We ran r2SCAN on Au₇Ga₅ (P1̄, #2) and found that its nearest-neighbour bond length d(Au–Ga) is 2.50 Å. When Ca₄Zn₂N (I4₁/amd, #141) is calculated with r2SCAN, the DOS at EF is 0.46 per eV per atom. When K₃CdF₇ (Cm, #8) is calculated with r2SCAN, the n-type DOS effective mass is 18 m_e, the Nc at 300 K is 2e+21 cm^-3, the energy separation to the next conduction band of the same spin is 4.70 eV, the mh* is 36 m_e, the hole DOS effective mass is 28 m_e and the effective density of states at the valence band edge at 300 K is 3.8e+21 cm^-3. We ran r2SCAN+rVV10 on Cs₂Cd₃SiAs₄ (C222, #21) and found that its calculated direct band gap is 0.72 eV. When Ta₂Pd₃Pt₂ (C2/m, #12) is calculated with r2SCAN, the elastic stiffness C44 is 133 GPa, the elastic stiffness C55 is 90.5 GPa, the elastic stiffness C66 is 121 GPa, the elastic stiffness C15 is -21.5 GPa, the elastic stiffness C25 is 4.6 GPa and the elastic stiffness C35 is 7.7 GPa. We ran r2SCAN+U on brownmillerite-type Ca₂Co₂O₅ (Pbcm, #57) and found that its DOS at EF is 0.091 per eV per atom. When TlCoCl3 (Pbca) is calculated with r2SCAN+U, the energy above the convex hull is 0.0 meV per atom, the D_calc is 4.92 g/cm3 and the formation energy with SOC is -1.087 eV per atom. When TiTa3C2As2 (P3m1) is calculated with r2SCAN, the Ti 3d partial density of states at the Fermi level per eV per Ti atom is 0.50, the Ta 5d partial density of states at the Fermi level per eV per Ta atom is 0.36, the C 2p partial density of states at the Fermi level per eV per C atom is 0.057, the As 4s partial density of states at the Fermi level per eV per As atom is 0.010 and the As 4p partial density of states at the Fermi level per eV per As atom is 0.10. We ran r2SCAN on Y5Ir2Ag2 (Cmce) and found that its hyperbolic window width is 0.00 eV and its average interband contribution to Im(ε) in the 800–2500 nm range is 36. When GaPSe₃S (P1, #1) is calculated with r2SCAN+rVV10, the sulfur 3p occupation number per atom is 4.5 and the barycentre of the filled part of the S 3p band referenced to the valence band edge Ev is -2.92 eV. We ran r2SCAN+U+rVV10 on ZnMnCl₆ (P3̄1m, #162) and found that its E(VB) − E(VB−1) in the spin channel of the valence-band maximum is 0.01 eV. We ran r2SCAN on Y6MgRh2 (Immm) and found that its ε″ (interband, 0.5 eV) is 58, its ε″ (interband, 0.75 eV) is 50, its ε″ (interband, 1 eV) is 40, its ε″ (interband, 1.25 eV) is 29, its ε″ (interband, 1.5 eV) is 24 and its ε″ (interband, 2 eV) is 22.